LaPt2GeSi [Pmm2, no. 25] was studied in PET-MAD-S 1.6 (machine-learned potential), where its wavenumber of the lowest-lying optical phonon at the Brillouin zone centre (negative if imaginary) equals 49.02 cm-1.

Within LDA, Ga2SeS [P-6m2, no. 187] is found to have a wavenumber of the lowest-lying optical phonon at the Brillouin zone centre (negative if imaginary) of 23.25 cm-1.

Within rigid-ion Morse (force field), MgZn3O4 [P3m1, no. 156] (under biaxial strain of -1.2% in the (11-20) plane) is found to have a wavenumber of the lowest-lying optical phonon at the Brillouin zone centre (negative if imaginary) of 78.26 cm-1.

GaB2As2Sb [P3m1, no. 156] was studied in r2SCAN, where its wavenumber of the lowest-lying optical phonon at the Brillouin zone centre (negative if imaginary) equals 70.96 cm-1.

TiGeO4 [Cmmm, no. 65] (cell parameters taken from SnGeO4) was studied in r2SCAN, where its wavenumber of the lowest-lying optical phonon at the Brillouin zone centre (negative if imaginary) equals -71.14 cm-1.

GeSi7 [P-4m2, no. 115] (under biaxial strain of -3% in the (001) plane) was studied in r2SCAN, where its wavenumber of the lowest-lying optical phonon at the Brillouin zone centre (negative if imaginary) equals 110.1 cm-1.

tetragonal bismuth oxyiodide [P4/nmm, no. 129] (under biaxial strain of +0.8% in the (001) plane) was studied in PBE+D3(BJ), where its wavenumber of the lowest-lying optical phonon at the Brillouin zone centre (negative if imaginary) equals 47.44 cm-1, its ⟨ε_∞⟩ equals 8.015 and its isotropically averaged refractive index n(λ → ∞) equals 2.831.

TeSO6 [R-3, no. 148] (at 1.5 GPa) was studied in PBEsol, where its wavenumber of the lowest-lying optical phonon at the Brillouin zone centre (negative if imaginary) equals 246.4 cm-1, its ⟨ε_∞⟩ equals 6.233 and its isotropically averaged refractive index n(λ → ∞) equals 2.497.

PbSi2Ge3 [I-4m2, no. 119] was studied in SevenNet-l3i5 (machine-learned potential), where its wavenumber of the lowest-lying optical phonon at the Brillouin zone centre (negative if imaginary) equals 59.58 cm-1.

ErTaO2S2 [R-3m] was studied in SevenNet-0 (machine-learned potential), where its wavenumber of the lowest-lying optical phonon at the Brillouin zone centre (negative if imaginary) equals -148.0 cm-1.

boron nitride [P-6m2, no. 187] (at 1.5 GPa) was studied in GFN1-xTB (tight binding), where its wavenumber of the lowest-lying optical phonon at the Brillouin zone centre (negative if imaginary) equals 21.89 cm-1.

IrPt [R-3m, no. 166] ((10-10)-plane biaxial strain: +3%, cell clamped out of plane) was studied in MACE-MPA-0 (machine-learned potential), where its wavenumber of the lowest-lying optical phonon at the Brillouin zone centre (negative if imaginary) equals 68.44 cm-1.

SnPbSSe [R3m] was studied in MACE-MPA-0 (machine-learned potential), where its wavenumber of the lowest-lying optical phonon at the Brillouin zone centre (negative if imaginary) equals 24.79 cm-1.

Within PET-MAD-S 1.6 (machine-learned potential), In2GaP3 [I-4m2, no. 119] (under biaxial strain of -2% in the (110) plane) is found to have a wavenumber of the lowest-lying optical phonon at the Brillouin zone centre (negative if imaginary) of 65.55 cm-1.

Co3NiTi2 [Amm2, no. 38] was studied in EAM (force field), where its wavenumber of the lowest-lying optical phonon at the Brillouin zone centre (negative if imaginary) equals 138.0 cm-1.

EuSn3 [Pm-3m, no. 221] was studied in r2SCAN (remark: not the ground state), where its wavenumber of the lowest-lying optical phonon at the Brillouin zone centre (negative if imaginary) equals -25.62 cm-1.